Computed values

[r2SCAN] diamond cubic Si [Fd-3m], S on Si's site next to interstitial Ni, net spin 1 μB at charge +1 and 0 μB at charge 0, in a metastable form at charge +1 (remark: it has rearranged away from the named sites; from an extrapolated curve; such barriers missed their lab check, and real ones can be far lower): classical capture barrier from the configuration-coordinate curves (hole capture at charge 0) = 0.01 eV
[PBE0-D3(BJ)//ωB97X-D3(BJ)] gas-phase dissociation TaEtCl4 → TaEtCl3 + Cl (remark: not checked against measurements): bond dissociation energy at 0 K = 3.86 eV
[harmonic transition-state theory on RPBE//rev-vdW-DF2] elementary step C2H4* → CH2CH* + H* on Al3Sc(111) (Al/Sc termination, N precoverage 13.8 nm⁻²), in-plane cell area 1.16 nm² (remark: the surface itself rearranges; the layer rearranges into a higher form than its reference, and a lower one may exist; the layer rearranges into a lower form than its reference; the layer has a lower arrangement that the search missed; the barrier may be too high, as the path starts above the reactants' lowest state; counts from the reactant's rearranged layer; the top may be too high, as its layer is in a higher form than the reactant's; the layer is metastable): log10 of the backward rate constant in s⁻¹ (300 °C, per site at unit coverages) = -8.7
[transition-state theory with Eckart tunneling on r2SCAN-D4//ωB97X-D3(BJ)] gas-phase ligand exchange Ir(acac)(CO)2 + SiH(CH3)3 → IrH(CO)2 + Si(CH3)3(OC(CH3)(CHC(CH3)(O))), acac: acetylacetonate (remark: not checked against measurements): log10 of the rate constant in cm³ molecule⁻¹ s⁻¹ (100 °C, high-pressure limit) = -29.7, log10 of the rate constant in cm³ molecule⁻¹ s⁻¹ (200 °C, high-pressure limit) = -26.7, log10 of the rate constant in cm³ molecule⁻¹ s⁻¹ (300 °C, high-pressure limit) = -24.7, log10 of the rate constant in cm³ molecule⁻¹ s⁻¹ (400 °C, high-pressure limit) = -23.3
[dielectric-dependent r2SCAN hybrid on r2SCAN geometries] GaAs [F-43m, no. 216], Mn substituting for Ga at the Ga core of a 90° Shockley partial, Burgers vector 1/6⟨112⟩, line along ⟨110⟩, glide plane (111), core structure: glide set, with the double-period reconstruction, one defect per 16.0 Å of line (remark: the same calculation in r2SCAN missed its lab check in Si; includes the potential of a charged line, which depends on the cell): binding energy to the dislocation (positive if they attract, Fermi level at mid-gap, charge +1 at the core and -1 in the bulk) = 0.17 eV
[HSE06] beta-Si3N4, substitutional cadmium impurity at the silicon site (Cd_Si), spin magnetic moments of 1 and 0 μB in charge states -1 and -2, respectively (remark: such values missed their lab check): relaxation energy (charge -1, from the geometry of charge -2) = 0.72 eV, Huang Rhys factor (charge -1, from the geometry of charge -2) = 12, effective phonon energy (charge -1, along the -1/-2 configuration coordinate) = 49 meV, relaxation energy (charge -2, from the geometry of charge -1) = 0.86 eV, Huang Rhys factor (charge -2, from the geometry of charge -1) = 13, effective phonon energy (charge -2, along the -1/-2 configuration coordinate) = 57 meV
[harmonic transition-state theory on RPBE//rev-vdW-DF2] surface reaction SiHF_ads → SiF_ads + H_ads on CoSi(100), Co/Si termination: log10 of the forward rate constant in s⁻¹ (200 °C) = 11.3, log10 of the forward rate constant in s⁻¹ (300 °C) = 11.7, log10 of the forward rate constant in s⁻¹ (400 °C) = 11.9, log10 of the backward rate constant in s⁻¹ (300 °C, per site at unit coverages) = 12.8
[optB88-vdW//rev-vdW-DF2] CH3CHCH(ads) → CH2CHCH(ads) + H(ads) on Si-terminated PtSi(011) (axes b < a < c) (remark: the same calculation in rev-vdW-DF2 missed its lab check): activation barrier from the adsorbed reactant = 0.86 eV
[HSE06] beta-Ga2O3 [C2/m, no. 12], gallium vacancy (V_Ga), charge +2, spin 3/2, on the Ga site with 4 O at a mean 1.84 Å, about C1 symmetry, nucleus: O with 2 Ga at 1.98 to 2.00 Å, with the most spin (remark: a lower, rearranged state exists; the state is in doubt; the ground state is unsure): isotropic ¹⁷O hyperfine coupling a = -14.9 MHz, axial ¹⁷O hyperfine coupling b (A∥ = a + 2b) = -45.4 MHz, quadrupole coupling eQVzz/h of ¹⁷O = -15.0 MHz, field-gradient asymmetry η = 0.28, net spin on the atom (in its Voronoi cell) = 0.950 electrons, net s spin on the atom (in its PAW sphere) = 0.013 electrons
[r2SCAN ΔSCF] amorphous InGaZnO4 of low density (4.75 g/cm³), In atom (neighbours O at 2.07, 2.16, 2.20, 2.27, 2.27 and 2.31 Å; nearest metal Ga at 2.99 Å), defect-free, quenched sample 5 (remark: not checked against measurements; a learned potential made the glass): core-level In 3d binding-energy shift (relative to its element's mean in the defect-free film) = -0.14 eV
[LAK on r2SCAN geometries] amorphous In-Ga-Zn-O (In:Ga:Zn = 4:2:3), O atom (bonded to 3 In; 2.51 Å from the defect) at an O vacancy (charge +2; the missing O was bonded to 4 In; nearest metals In at 2.3 Å, In at 2.3 Å, In at 2.6 Å, In at 2.6 Å and In at 3.3 Å) (remark: such values missed their lab check; a learned potential made the glass): quadrupole coupling C_Q of ¹⁷O = 5.79 MHz
[r2SCAN+rVV10] wurtzite AlN with 16.7% Ca and 8.33% V on the cation sublattice, zero pressure, one Al36Ca8V4N48 SQS: mean Bader charge of Al = 2.49 e, mean Bader charge of Ca = 1.43 e, mean Bader charge of V = 1.97 e, mean Bader charge of N = -2.27 e
[transition-state theory on optB88-vdW//r2SCAN+rVV10] OH-terminated amorphous Al2O3 (7.2 OH nm⁻²), reaction Mo(cht)(CO)3 → Mo(cht)(CO)2* + CO (Mo(cht)(CO)3 = tricarbonyl(cycloheptatriene)molybdenum) at a full inhibitor layer of bis(dimethylamino)dimethylsilane (bound by SiMe2(NMe2)2 + H* → SiC4H12N* + C2H7N; 1.8 per nm²), less one molecule per cell,, 1.11 nm² slab cell, gas phase at 10 Pa (remark: not checked against measurements; one patch of a glass that a learned potential made; the slab has a lower form; with estimated vibrations): log10 of the net rate per site in s⁻¹, ignoring competing reactions (150 °C) = -5.4, log10 of the net rate per site in s⁻¹, ignoring competing reactions (250 °C) = -4.7, log10 of the net rate per site in s⁻¹, ignoring competing reactions (350 °C) = -4.3
[HSE06 ΔSCF on r2SCAN geometries] a-InGaO (In:Ga = 1:1), metal with a share of the trapped electrons at interstitial H (charge -1; with two electrons trapped on metals) (remark: not checked against measurements; a learned potential made the glass; without the cell's charged background, about 0.2 eV higher per unit of positive charge; some sites may ionize in a larger cell; most sites include a lasting rearrangement of the glass; most sites are probably less stable than at charge +1): core-level Ga 2p binding-energy shift (relative to its element's mean in the defect-free film, mean over 6 sites where that is Ga) = -0.68 eV, core-level Ga 2p binding-energy shift (relative to its element's mean in the defect-free film, lowest of 6 sites where that is Ga) = -1.32 eV, core-level Ga 2p binding-energy shift (relative to its element's mean in the defect-free film, highest of 6 sites where that is Ga) = -0.37 eV
[rev-vdW-DF2] reaction TiCl4* + SiI3* → TiCl3* + SiClI3* on Si-terminated TiSi(210) (axes b < c < a) (remark: this method missed its lab check; an adsorbate has partly split; close to its periodic image, so may depend on the cell's size; only an estimate, as no saddle converged): activation barrier from the separately adsorbed reactants = 1.59 eV
[LDA] vacancy-compensated Gd-doped ZrO2 in the antipolar Pbca structure, 6.25% Gd on cation sites, 1.56% V_O on O sites, lattice-matched to the polar phase's (001) plane under +3% biaxial strain, own minimum-energy orientation, cation disorder from a single Zr30Gd2O63 SQS (remark: not checked against measurements; 4f levels left out): calculated band gap (counting any defect levels) = 3.35 eV
[a collision-limit estimate on CCSD(T)//PBE0-D3(BJ)] gas-phase reaction MgCp(nPr) → MgCp + nPr (remark: not checked against measurements): log10 of an upper bound on the high-pressure rate constant in s⁻¹ (200 °C) = -9.1, log10 of an upper bound on the high-pressure rate constant in s⁻¹ (300 °C) = -4.2, log10 of an upper bound on the high-pressure rate constant in s⁻¹ (400 °C) = -0.9
[r2SCAN-D4//ωB97X-D3(BJ)] gas-phase reaction Ru(C2H5)Cp(CO) + SiH3NHSiH3 → RuH(N(SiH3)2)(C2H5)Cp(CO), second reactant: a molecular model of an imide bridge; surface modeled: silicon nitride (remark: not checked against measurements): activation enthalpy at 298 K (from separated reactants, singlet path) = 45.4 kJ/mol
[LC-ωPBE-D3(BJ)/SMD//B3LYP-D4 with no outer waters] the aqueous conversion of [Ba(OH)(H2O)7]⁺ (distorted dodecahedral, singlet) to [Ba(OH)(H2O)5]⁺ (octahedral, singlet), balanced by liquid water (remark: not checked against measurements): standard Gibbs energy change at 25 °C = -0.1 kJ/mol
[ωB97M-V//ωB97X-D3(BJ)] fragmentation of gaseous CCl2I⁺ to CClI⁺ and a neutral Cl atom (remark: not checked against measurements): dissociation energy at 0 K = 3.84 eV
[scalar-relativistic r2SCAN] isolated Na⁰–Ge⁰ atom pair, interaction energy as a fraction of the bare internuclear repulsion, lowest state identified (remark: not checked against measurements): screening function (1 Å apart) = 0.0111, screening function (1.1 Å apart) = 0.00787, screening function (1.2 Å apart) = 0.00573, screening function (1.3 Å apart) = 0.00426, screening function (1.4 Å apart) = 0.00320, screening function (1.5 Å apart) = 0.00239
[rev-vdW-DF2] the reaction Ir(Me-amd)* + H* → Ir* + HMe-amd* on Ir(111), HMe-amd: N,N'-dimethylacetamidine, Me-amd: N,N'-dimethylacetamidinate (remark: this method puts whole depositions too far uphill): reaction energy (each species adsorbed separately) = 0.40 eV
[ωB97M-V//ωB97X-D3(BJ)] gas-phase dissociation SiBr(OMe)2⁺ → SiBr(OMe)⁺ + OCH3 (remark: not checked against measurements): dissociation energy at 0 K = 5.16 eV
[HSE06] rock-salt MgO, substitutional sulfur impurity at the oxygen site (S_O) (remark: a charge may not be stable; the host's gap may be too narrow): transition level above valence band (+3/+1) = 0.00 eV, transition level below conduction band (+3/+1) = 6.53 eV
[r2SCAN-D4/SMD//B3LYP-D4] the aqueous cleavage of the Ga-O bond of [Ga(OH)3-OSi(OH)3]⁻ (a cluster model of a silicate of Ga) by HCl, 3 further explicit waters, etchant at 1 mol/L, its parts already together, a path on which the metal first binds the new group (remark: this method missed its lab check; the vibrations don't confirm a saddle; includes the metal's uptake of water; the metal may hold too few waters; forms with a further bridge, which can be much lower, were left out): Gibbs energy of the first transition state relative to the separated reactants (Ga-Cl forms, 25 °C) = -19.7 kJ/mol
[RPBE//r2SCAN+rVV10] Cl-covered Si(001)-2×1, strained by +1.5% in its plane, reaction C (second layer) + Si (top layer) → C (top layer) + Si (second layer) (direct exchange between the top two layers; the two bonded atoms swap places directly, with no adatom or vacancy to help), A = 2.44 nm² per surface cell (remark: not checked against measurements): reaction energy = 1.14 eV
[LDA] antipolar orthorhombic Pbca HfO2 with cation fractions of 6.25% aluminum and 6.25% tantalum, zero pressure, one Hf28Al2Ta2O64 SQS (remark: not checked against measurements): energy relative to the polar Pca21 phase = -3.3 meV per formula unit
[harmonic transition-state theory on optB88-vdW//rev-vdW-DF2] SiBr2I2* → SiBrI2* + Br* on the Si-terminated tetragonal WSi2(112) surface (remark: the same calculation in rev-vdW-DF2 missed its lab check on barriers): log10 of the backward rate constant in s⁻¹ (300 °C, per site at unit coverages) = 2.2, log10 of the reaction probability per collision from the gas (300 °C) = 0.0
[CCSD(T)//ωB97X-D3(BJ)] Cl⁻ + CuCl⁺ ion-pair channel of gas-phase CuCl2 under electron impact (remark: not checked against measurements): thermochemical threshold energy at 0 K = 9.09 eV
[r2SCAN with HSE06 band edges] ferroelectric LiNbO3, molybdenum interstitial defect (Mo_i) (remark: a lower state may be missing; a further charge may be stable): lowest stable charge = 0.00 e
[PBEsol + dilute-defect thermodynamics with r2SCAN vibrations] Al2Ti [Cmmm], interstitial Al, Al-Al dumbbell on Al's site, oriented about ⟨100⟩, with the a axis shorter than b (remark: not checked against measurements): log10 of the equilibrium concentration per lattice site at 400 °C (stoichiometric crystal) = -27.6, log10 of the equilibrium concentration per lattice site at 400 °C (0.2 at.% excess Al) = -25.8, log10 of the equilibrium concentration per lattice site at 400 °C (0.2 at.% excess Ti) = -29.5
[r2SCAN+rVV10] Mg-doped polar orthorhombic Hf0.5Zr0.5O2 (Pca2₁) with Mg on 3.12% of cation sites and charge-compensating vacancies on 1.56% of O sites, (111) film, biaxial strain ε = +2%, one Zr16Hf15MgO63 quasirandom cell, lowest-lying unconstrained +P to −P path found, 32 f.u. (remark: not checked against measurements; the saddle is unconfirmed): switching barrier = 21.9 meV per formula unit